formula; case; theory; remark; net s spin on the atom (in its PAW sphere) [electrons]; net p spin on the atom (in its PAW sphere) [electrons]
amorphous InGaZnO4 quenched at 3 K/ps; "O atom (neighbours Ga at 1.82 Å (which has 3 O), Ga at 1.85 Å (4 O), In at 2.35 Å (5 O); 2.39 Å from the defect) at an O vacancy holding one H (charge 0; as H on metal; the missing O was bonded to 2 In, 1 Ga and 1 Zn; nearest metals Zn at 1.9 Å, Ga at 1.9 Å, In at 2.0 Å, In at 2.4 Å and Zn at 3.2 Å)"; HSE06 on r²SCAN geometries; "a learned potential made the glass; it may ionize in a larger cell; this form is never the stable one in HSE06"; 0.003; 0.047